Computed values

r2SCAN+rVV10 run on LaCaSb [I4/mmm, #139], 121Sb Mössbauer effect finished: EFG asymmetry (Sb) = 0.00